Bi₃InS₆ (R3m), at 1.5 GPa by rev-vdW-DF2 → computed smallest direct gap 0.604 eV
VTa₂Se₄ (C2/m) by PBEsol+DMFT → largest lasting moment of a d shell in the paramagnet 2.556 μB, largest instantaneous moment of a d shell 2.842 μB